First-principles data

[r2SCAN ΔSCF on r2SCAN+rVV10 geometries] clean In2O3(111) (bixbyite, space group Ia-3), surface In atom (bonded to 4 O, and to 2 F of the adsorbate; 1.0 Å below the adsorbate-free surface's top heavy atom) beside reacted MoF6 (split into F5MoO (with O from the slab, on In) and F (on In)), coverage 0.56 per nm² (remark: its lab check passed, but had no case like this; its calibration, in a metal, may not carry over; other products may be lower): In 3d5/2 binding energy (referenced to the vacuum level of the adsorbate-free surface, calibrated to one measured line) = 449.80 eV
[r2SCAN ΔSCF on r2SCAN+rVV10 geometries] clean (110) surface of InP, surface In atom (bonded to 3 P, and to O of the adsorbate; 0.4 Å below the adsorbate-free surface's top heavy atom) beside intact adsorbed hexafluoroacetylacetone (enol), coverage 0.68 per nm² (remark: its lab check passed, but had no case like this; its calibration, in a metal, may not carry over): In 3d5/2 binding energy (referenced to the vacuum level of the adsorbate-free surface, calibrated to one measured line) = 449.01 eV
[RPBE ΔSCF on r2SCAN+rVV10 geometries] clean (100) surface of TiN, In atom (in C2H6In; bonded to 2 C, and to N and Ti of the surface) of the adsorbed product of the step InMe3 → InMe2* + Me*, coverage 0.86 per nm² (remark: its lab check passed, but had no case like this; its calibration, in a metal, may not carry over; the product may have lower forms): In 3d5/2 binding energy (referenced to the Fermi level, calibrated to one measured line) = 443.67 eV